Calculated properties

A calcium-on-antimony substitution (Ca_Sb) in stibnite Sb2S3 (Wyckoff 4c, CN = 6 (S), d_avg = 2.84 Å) was studied in r2SCAN+rVV10, where its shortest Ca–S bond length, q = +1 equals 2.79 Å, its Ca off-site displacement, q = +1 equals 0.70 Å, its shortest Ca–S bond length, q = -1 equals 2.84 Å and its Ca off-site displacement, q = -1 equals 0.40 Å.